r2SCAN+D3(BJ) gives Ba$_{2}$GaO$_{3}$Br (space group P4/nmm, no. 129) a hole mass (harmonic mean over directions) of 1.771 m_e.
PBEsol+SOC predicts that BaPdH$_{6}$ (space group R-3m, no. 166) has a hole mass (harmonic mean over directions) of 0.465 m_e, a shear modulus (Hill average) of 19.24 GPa, a Young's modulus (Hill average) of 48.35 GPa, an elastic constant C11 of 64.79 GPa and an elastic constant C12 of 16.80 GPa.
GGA-PBEsol predicts that ordered Mg$_{0.75}$Hg$_{0.25}$S$_{0.5}$Se$_{0.5}$ (space group R3m, no. 160) has a hole mass (harmonic mean over directions) of 0.394 m_e.
HSE gives ordered Ba$_{0.5}$Sr$_{1.5}$MgSb$_{1.5}$As$_{0.5}$ (space group Cm, no. 8) a hole mass (harmonic mean over directions) of 0.661 m_e, a shear modulus (Hill average) of 21.02 GPa, a Young's modulus (Hill average) of 52.62 GPa, a highest zone-centre vibration of the computed cell of 246.0 cm⁻¹, an energy of mixing from BaSr3Mg2Sb4 and BaSr3Mg2As4 in the Cm structure of 4.651 meV/atom and a Poisson's ratio (Hill average) of 0.251.
r²SCAN predicts that CaLaAsTe (space group R3m, no. 160) has a hole mass (harmonic mean over directions) of 0.579 m_e.
r2SCAN+D4 predicts that Sr$_{3}$PN (space group Cm, no. 8) has a hole mass (harmonic mean over directions) of 1.026 m_e.
r²SCAN gives CdAlPS (space group R3m, no. 160) a hole mass (harmonic mean over directions) of 0.375 m_e, a shear modulus (Hill average) of 33.06 GPa, a Young's modulus (Hill average) of 86.56 GPa, an elastic constant C11 of 123.0 GPa and an elastic constant C12 of 49.36 GPa.
GGA-PBEsol gives Ba2ZnNAs (space group P21/m) a hole mass (harmonic mean over directions) of 0.268 m_e, a shear modulus (Hill average) of 24.22 GPa, a Young's modulus (Hill average) of 61.96 GPa, a Poisson's ratio (Hill average) of 0.279 and a longitudinal speed of sound in a polycrystal of 3.739 km/s.
GGA-PBEsol predicts that Li2AlGaI8 (space group C2) (remark: doubtful: it relaxed to a cell whose proportions differ from the given one's by over 8%) has a hole mass (harmonic mean over directions) of 1.256 m_e, a shear modulus (Hill average) of 3.40 GPa, a Young's modulus (Hill average) of 8.62 GPa, a highest zone-centre vibration of the computed cell of 338.2 cm⁻¹, an energy of mixing from LiGaI4 and LiAlI4 in the I-4 structure of 0.078 meV/atom and a Poisson's ratio (Hill average) of 0.266.
PBEsol+D3(BJ) predicts that ordered Mg$_{0.5}$Hg$_{0.25}$Zn$_{0.25}$Te (space group P3m1, no. 156) has a hole mass (harmonic mean over directions) of 0.194 m_e.
GGA-PBEsol gives ordered Na$_{2}$AgBr$_{0.5}$Cl$_{2.5}$ (space group Cmmm, no. 65) a hole mass (harmonic mean over directions) of 0.599 m_e, a shear modulus (Hill average) of 13.40 GPa, a Young's modulus (Hill average) of 35.52 GPa, a highest zone-centre vibration of the computed cell of 192.9 cm⁻¹, an energy of mixing from Na2AgCl3 and Na2AgBr3 in the I4/mmm structure of -6.698 meV/atom and a Poisson's ratio (Hill average) of 0.326.
HSEsol gives Al5P3Se3 (space group Pmm2) a hole mass (harmonic mean over directions) of 0.733 m_e, a shear modulus (Hill average) of 33.60 GPa, a Young's modulus (Hill average) of 85.20 GPa, a highest zone-centre vibration of the computed cell of 468.5 cm⁻¹, a Poisson's ratio (Hill average) of 0.268 and a longitudinal speed of sound in a polycrystal of 5.772 km/s.
r²SCAN gives ordered LiGaSTe$_{0.5}$Se$_{0.5}$ (space group C2, no. 5) a hole mass (harmonic mean over directions) of 0.525 m_e, a highest zone-centre vibration of the computed cell of 344.5 cm⁻¹ and an energy of mixing from LiGaSTe and LiGaSSe in the I212121 structure of 3.514 meV/atom.
LDA gives ordered W$_{0.5}$Mo$_{0.5}$Se$_{0.25}$S$_{1.75}$ (space group P1, no. 1) a hole mass (harmonic mean over directions) of 0.752 m_e.
r2SCAN+D3(BJ) predicts that ordered W$_{0.75}$Mo$_{0.25}$O$_{2}$ (space group Pmm2, no. 25) has a hole mass (harmonic mean over directions) of 0.491 m_e and a highest zone-centre vibration of the computed cell of 740.5 cm⁻¹.
LDA predicts that Cu$_{3}$InRh$_{2}$O$_{6}$ (space group C2/m, no. 12) (remark: doubtful) has a hole mass (harmonic mean over directions) of 2.031 m_e.
r²SCAN gives LiAgAl$_{2}$Se$_{4}$ (space group I-4, no. 82) a hole mass (harmonic mean over directions) of 1.442 m_e.
GGA-PBEsol predicts that BeNaAgSiSe$_{4}$ (space group I-4, no. 82) has a hole mass (harmonic mean over directions) of 1.182 m_e, a shear modulus (Hill average) of 12.58 GPa, a Young's modulus (Hill average) of 34.76 GPa, an elastic constant C11 of 81.18 GPa, an elastic constant C12 of 44.24 GPa and an elastic constant C13 of 43.80 GPa.
GGA-PBEsol predicts that RbCsMgCl$_{4}$ (space group I4mm, no. 107) (remark: doubtful) has a hole mass (harmonic mean over directions) of 2.634 m_e.
r²SCAN predicts that BaTiTa$_{2}$O$_{8}$ (space group C2/m, no. 12) (remark: doubtful) has a hole mass (harmonic mean over directions) of 2.589 m_e.
LDA gives Ca$_{2}$Zn$_{2}$OSe$_{2}$F$_{2}$ (space group I4/mmm, no. 139) (remark: doubtful) a hole mass (harmonic mean over directions) of 1.028 m_e.
r²SCAN predicts that ordered Y$_{2}$Sc$_{0.5}$In$_{0.5}$N$_{3}$ (space group Pm, no. 6) has a hole mass (harmonic mean over directions) of 0.446 m_e, a highest zone-centre vibration of the computed cell of 611.0 cm⁻¹ and an energy of mixing from Sc5InN6 and Y5InN6 in the P2/m structure of 31.16 meV/atom.
r²SCAN predicts that ordered In$_{0.875}$Al$_{0.125}$P (space group F-43m, no. 216) has a hole mass (harmonic mean over directions) of 0.207 m_e.
GGA-PBEsol predicts that YCuSe$_{2}$ (space group C2/m, no. 12) has a hole mass (harmonic mean over directions) of 0.340 m_e, a shear modulus (Hill average) of 28.29 GPa, a Young's modulus (Hill average) of 72.95 GPa, a Poisson's ratio (Hill average) of 0.289, a longitudinal speed of sound in a polycrystal of 4.049 km/s and a transverse speed of sound in a polycrystal of 2.205 km/s.
r²SCAN gives Ca$_{3}$HgF$_{8}$ (space group Pm-3m, no. 221) a hole mass (harmonic mean over directions) of 2.336 m_e, a highest zone-centre vibration of the computed cell of 400.3 cm⁻¹ and an energy of mixing from CaF2 and HgF2 in the Fm-3m structure of 1.718 meV/atom.
AM05 gives BaPtWO$_{6}$ (space group P312, no. 149) a hole mass (harmonic mean over directions) of 1.386 m_e.
GGA-PBEsol predicts that ordered MgSe$_{0.75}$Te$_{0.25}$ (space group Cm, no. 8) (remark: doubtful) has a hole mass (harmonic mean over directions) of 0.567 m_e.
rev-vdW-DF2 predicts that AgCuZnSiTe$_{2}$Se$_{2}$ (space group P1, no. 1) has a hole mass (harmonic mean over directions) of 0.228 m_e.
r2SCAN+D4 predicts that Ga5P3Sb2 (space group I-4m2) has a hole mass (harmonic mean over directions) of 0.165 m_e.
LDA gives K$_{2}$PBr$_{5}$ (space group C2, no. 5) a hole mass (harmonic mean over directions) of 1.645 m_e.
GGA-PBEsol gives ordered ZrTa$_{0.5}$Nb$_{2.5}$Se$_{6}$ (space group P1, no. 1) (remark: doubtful) a hole mass (harmonic mean over directions) of 1.189 m_e.
r²SCAN gives BaInAlTe4 (space group P4/nbm) a hole mass (harmonic mean over directions) of 0.757 m_e.